{"compound": "near-interface V_Al, SiO2 on the polar faces of Al0.25Ga0.75N", "system": "3.9-Å depth in Al0.25Ga0.75N relative to interface 2, (000-1) (N-polar) Al0.25Ga0.75N face adjoining SiO2, bonded to 4 N atoms", "method": "HISS", "remark": "one site in one model; shallow levels aren't counted; the defect moves or rebonds away from this site; a broken-symmetry spin state", "stable charge with the Fermi level at the VBM of Al0.25Ga0.75N [e]": 4, "stable charge with the Fermi level at the CBM of Al0.25Ga0.75N [e]": -3}
{"compound": "interstitial hydrogen close to the interface between Al2O3 and Al0.25Ga0.75N(0001)", "system": "2.4 Å into the Al0.25Ga0.75N from interface 2, the N face, (000-1), of Al0.25Ga0.75N against Al2O3, bonded to 1 N at charge +1, bonded to 2 Al + 1 Ga at charge -1", "method": "TASK", "remark": "one site in one model; shallow levels aren't counted", "stable charge with the Fermi level at the VBM of Al0.25Ga0.75N [e]": 1, "stable charge with the Fermi level at the CBM of Al0.25Ga0.75N [e]": -1}